First-principles data

CrIrGa2 in Fm-3m, (110) surface, 4.3 Å film by LDA → WF 4.83 eV
CaSc4Pd5 in P4/mmm, (110) surface, 9.4 Å film by r2SCAN → WF 3.41 eV
VPt4Pd2 (1 1 0) surface in #12, 3.5 Å thick film by rev-vdW-DF2 → WF 5.12 eV
YAuSi in P-62m, (10-10) surface, 6.0 Å film by HSE06 → WF 3.11 eV
Ba2AgCu (0 1 0) surface in #11, 4.6 Å thick film by LDA → WF 1.65 eV
Pt4NiAg (1 0 1) surface in #123, 10.7 Å thick film by r2SCAN → WF 4.96 eV
Pd4Ag3 in I4/mmm, (001) surface, 14.0 Å film by PBEsol → WF 4.53 eV
Co2Pt (1 0 0) surface in #12, 3.9 Å thick film by HSE06 → WF 4.37 eV
Au3In4Sb2 (0 1 0) surface in #71, 9.4 Å thick film by HISS → WF 4.60 eV
ScZrTe (1 0 0) surface in #129, 12.2 Å thick film by r2SCAN → WF 3.42 eV
Nb2B3 in Cmcm, (001) surface, 6.2 Å film by r2SCAN+SOC → WF 4.31 eV
MgLaGa2Al in I-4m2, (100) surface, 8.6 Å film by LDA → WF 4.04 eV
NbVSi (0 0 1) surface in #62, 7.9 Å thick film by HSE06 → WF 4.17 eV
YGe3 (1 0 0) surface in #63, 4.0 Å thick film by HSE06 (remark: doubtful) → WF 4.10 eV
Au3CuIn (0 0 1) surface in #59, 15.6 Å thick film by PBEsol → WF 4.15 eV
Ba2Sr7 (0001) surface in #164, 12.3 Å thick film by HSE06 → WF 2.53 eV
Sc2ZrIn, (100) surface slab, film thickness ca. 13 Å, Miller indices {110} referred to the underlying tetragonal lattice by HSE06 → WF 3.52 eV
Ta4Pd (0 0 1) surface in #69, 11.1 Å thick film by HSE06 → WF 5.09 eV
Pd3CuZn (0 0 1) surface in #63, 6.1 Å thick film by r2SCAN → WF 4.92 eV
Zr5In (1 0 0) surface in #65, 6.6 Å thick film by HSE12s → WF 3.75 eV
GaSn2Sb (1 1 0) surface in #122, 4.5 Å thick film by MS-B86bl → WF 4.19 eV
ZrTiPt2Si2 in Pmc21, (010) surface, 7.4 Å film by r2SCAN → WF 3.92 eV
NiAs-type ScTe (11-20) surface, 6.1 Å thick film by r2SCAN+SOC → WF 3.31 eV
ordered CdS0.2Se0.8 (1 0 0) surface in #71, 5.9 Å thick film by LDA (remark: doubtful) → WF 5.21 eV